Computed values

At the RPBE//r²SCAN+rVV10 level, the ligand transfer O* + CH3COCl → O-CO(CH3)* + Cl*, which hands Cl to a top Si atom (originally bonded to 4 O) on amorphous SiO2 with 1.4 free OH per nm² (lateral cell area of 1.45 nm²) (remark: not checked against measurements; a higher saddle may lie on the way; a lower path may exist; one patch of a glass that a learned potential made; the barrier may be largely the molecule's release from another site; the site is in a strained three-membered ring; the surface is metastable, as it has a lower form) shows an intrinsic barrier from the adsorbed state of 1.79 eV, a transition state energy with respect to the separated reactants of 1.67 eV and a reverse barrier of 2.06 eV.